crystal, symmetry, theory, remark, enthalpy of formation [eV/atom]
LaNbO4, #13, WC, doubtful: it includes the strain energy of another functional's geometry, -3.38
Hf4S7Se, #156, PET-MAD-S 1.6+D3(BJ) (machine-learned potential), -, -1.86
Ca3ZnCu2O6, P2/m, LDA, -, -2.26
TlP, Pm-3m, r²SCAN, -, 0.62
Mn2Co4SiSb, R-3m, LDA, -, -0.18
N2ScY, #2, LDA, doubtful: it includes the strain energy of another functional's geometry, -2.20
Hf2N5Nb3, #187, PBEsol, doubtful: it includes the strain energy of another functional's geometry, -1.40
ScCo3B2, P6/mmm, PBE, -, -0.55